{"compound": "NaLaO2", "space_group": "R-3m", "method": "r2SCAN+rVV10", "volume [Å³/atom]": 15.8}